According to HSE06, trigonal AuAg(10-10) surface (space group No. 164) (thickness t = 9.9 Å) has a theoretical band-gap energy of 0.00 eV. At the r2SCAN level, the (100) surface of HfRuPtSi2 (space group I-4m2) (7.9 Å film) shows a theoretical band-gap energy of 0.00 eV.